r2SCAN meta-GGA gives Ni3Si (I4/mmm, No. 139) a heat of formation of -0.4 eV atom⁻¹. As measured, Ni3Si (Pm-3m) has a formation enthalpy of -0.385 eV/atom (298 K). r2SCAN meta-GGA predicts that Rh2AlSi (P4/mmm, No. 123) has a magnetic moment of 0.0 Bohr magnetons per atom. r2SCAN meta-GGA gives Li2AlON (R3m, No. 160) an average volume per atom of 9 A^3/atom. RPBE predicts that the (102) surface of ThNiPN (P4/nmm) has a DFT (RPBE) adsorption energy for N* of 0.45 eV. r2SCAN predicts that CuGaO2, doped with 10^20.53 cm⁻³ Mg, grown at 410 °C with anion share 0.62 and copper share 1 and 10^−1 bar of hydrogen, annealed at 410 °C (remark: hydrogen from H2 or its compound with the anion, whichever gives it the lower chemical potential) has a supersaturation of the dopant of -0.371 eV. GGA-PBE predicts that Ba2Bi (I4/mmm) has a mass per unit volume of 5.83 g/cm^3, a ΔE vs. competing phases of 25 meV per atom, a crystal binding energy relative to isolated atoms of 2.90 eV atom⁻¹ and a density of states at the Fermi level of 0.58 per eV per atom. RPBE gives the (1 0 0) LaCoGe surface (P4/nmm, No. 129) a DFT (RPBE) adsorption energy for H* of -0.50 eV, a DFT (RPBE) adsorption energy for N* of -0.90 eV and a DFT-RPBE ΔΔE_ads(H − N) of 0.41 eV. r2SCAN+rVV10 gives the (0001) surface of AcOF (R-3m) a surface energy of 0.5 J/m². PBEsol gives Si: the Si(001) surface with 1 C, 2 Cl and 1 Si added, structure c6874c a total energy change from the initial state of -0.45 eV. r2SCAN+D4 predicts that ordered GaSe0.5S0.5 (P-3m1, No. 164) has a heat of formation of -0.7 eV atom⁻¹. diode avalanche simulation with ionisation coefficients from HSE06-matched PBE bands and PBE phonons predicts that a Ga4As3P region 0.65 µm thick with a doping level of 1 × 10¹⁵ cm⁻³ has a VBD of 25.9 V. rev-vdW-DF2 gives LaTe3 (Cmcm, No. 63) a mass per unit volume of 6.75 g/cm^3, a ΔE vs. competing phases of -7 meV per atom and a density of states at the Fermi level of 0.25 per eV per atom. Measurements on LaTe3 (Cmcm) find a density of 6.88 g/cm³ (orthorhombic (pseudotetragonal)). PBEsol gives C: diamond with 1 N, 2 Si and 1 H added, and 4 C removed, in charge state −1, structure b5e097 a total energy change from the initial state of 0.13 eV. r2SCAN+rVV10 predicts that the (0 4 1) La2Ni2Cd surface (Cmmm, No. 65) (no spin) has a surface energy of 1.0 J/m². r2SCAN+rVV10 gives the (0001) LiZrTe2 surface (P-3m1, No. 164) an E_vac − EF of 2.5 eV. r2SCAN+rVV10 gives the (0 0 1) HfGeS4 surface (C2/m, No. 12) an ionization energy of 7.0 eV. GGA-PBE predicts that LaPtGe (I41md, No. 109) has a mass per unit volume of 9.64 g/cm^3, a ΔE vs. competing phases of -84 meV per atom, a crystal binding energy relative to isolated atoms of 5.59 eV atom⁻¹ and a density of states at the Fermi level of 0.61 per eV per atom. GGA-PBEsol gives Mg2HfRh (P4/nmm, No. 129) a mass per unit volume of 7.29 g/cm^3 and a density of states at the Fermi level of 0.46 per eV per atom. r2SCAN (Freysoldt) predicts that threefold vacancy in HfO2 at Δμ(O) = −3.7 eV has a first-electron lattice relaxation energy E_rel of 1.11 eV, an optical ionization energy of the first trapped electron of 2.95 eV and an E_binding of 0.000 eV. r2SCAN meta-GGA gives BaMg3PbBiF (P4/nmm, No. 129) an average volume per atom of 27 A^3/atom. PET-MAD, on a structure that it relaxed and DFT didn't predicts that the (0 0 1) ReMn2Ir3 surface (P4/mmm, No. 123) has a MLIP adsorption energy E_ads of N at the MLIP-relaxed geometry of -2.73 eV, a MLIP adsorption energy E_ads of O at the MLIP-relaxed geometry of -1.78 eV and a nitrogen adsorption energy minus oxygen adsorption energy with structures relaxed and evaluated by a machine-learning potential of -0.96 eV. r2SCAN meta-GGA predicts that Ni12Sn3Te2 (I-4m2, No. 119) has an average volume per atom of 14 A^3/atom. r2SCAN meta-GGA gives the (1 0 0) Zr2Ga3 surface (Fdd2, No. 43) a surface energy of 1.6 J/m². GGA-PBE predicts that the (1 0 1) SrAuSn3 surface (I4mm, No. 107) has a surface energy of 0.5 J/m². r2SCAN meta-GGA predicts that SrGa4O7 (C2/c, No. 15) has a mass per unit volume of 4.65 g/cm^3, a ΔE vs. competing phases of 4 meV per atom and a crystal binding energy relative to isolated atoms of 5.06 eV atom⁻¹. rev-vdW-DF2 gives Rb2CdF4 (I4/mmm, No. 139) an average volume per atom of 20 A^3/atom. PBE-D3 gives tBu2Si(OMe)2 at 280 °C an ETS on oxide of 0.85 eV, an energy of reaction on the oxide of -0.34 eV, a log10 selectivity towards oxide of 3.32, a log10 of the precursor exposure needed to coat the hole, in Pa·s of 11.4 and a log₁₀ of the coated fraction of the slower-reacting surface of -2.83. LDA gives TiN on a seven-monolayer aluminum nitride film on GaN strained by −2.4%, with indium in channel plane 3 (remark: planes in order from the GaN) a sheet density of 7.87 10¹²/cm², a barrier height (mean) of 2.19 eV, a minimum buckling height of the nitride planes of 0.59 angstrom, a depth of the 2DEG of 5.68 angstrom and a sub-band separation of 1.18 eV. rev-vdW-DF2 gives Tl2SrXeSe2 (R-3m, No. 166) a magnetic moment of 0.0 Bohr magnetons per atom. r2SCAN+rVV10 gives the (1 1 1) YPd3H surface (Pm-3m, No. 221) a surface energy of 1.1 J/m². r2SCAN meta-GGA gives KHo(CO3)2 (C2/c) a mass per unit volume of 4.20 g/cm^3 and a ΔE vs. competing phases of -48 meV per atom. r2SCAN+D4 predicts that the (10-1) surface of CdI (C2/m) has a surface energy of 0.1 J/m².